ordered GaAs₀.₇₅Sb₀.₂₅ (No. 115), in the In₄As₃Sb lattice by PET-OMAD-S (machine-learned potential) => elastic stiffness constant C44 29.29 GPa, polycrystalline Poisson's ratio ν (Hill average) 0.015, speed of sound (longitudinal, polycrystalline) 3.475 km/s, polycrystalline transverse sound velocity 2.439 km/s, Debye temperature from elastic wave velocities 254.3 K
MnHf₂ (No. 139), in the Ta₂Mn lattice by PET-OMat-S (machine-learned potential) => elastic stiffness constant C44 33.92 GPa, polycrystalline Poisson's ratio ν (Hill average) 0.382, speed of sound (longitudinal, polycrystalline) 4.265 km/s, polycrystalline transverse sound velocity 1.861 km/s, Debye temperature from elastic wave velocities 249.7 K